Compound; Method; Remark; Transition level ε(0/−1) measured from the VBM [eV]; Transition level ε(0/−1) measured down from the CBM [eV]; ε(0/-1) − E_vac [eV]; Transition level ε(−1/−2) measured from the VBM [eV]; Transition level ε(−1/−2) measured down from the CBM [eV]; ε(-1/-2) − E_vac [eV]
adatom of S on free-standing puckered monolayer SnS; HSE06; "one charge is never the lowest in HSE06 (negative U); such values missed their lab check"; 1.86; 0.37; -3.35; 1.77; 0.46; -3.44